{"formula": "triclinic C₁₄H₁₁DyN₂O₁₁", "sg": "P1̄, No. 2", "xc": "HSE06", "remark": "4f levels left out", "calculated E_gap [eV]": 3.84}
{"formula": "rhombohedral TaNb₆Ni₆", "sg": "R3̄m, No. 166", "xc": "r²SCAN", "Ta 5d partial density of states at the Fermi level per eV per Ta atom": 0.51, "Nb 4d partial density of states at the Fermi level per eV per Nb atom": 0.95, "Ni 3d partial density of states at the Fermi level per eV per Ni atom": 0.72}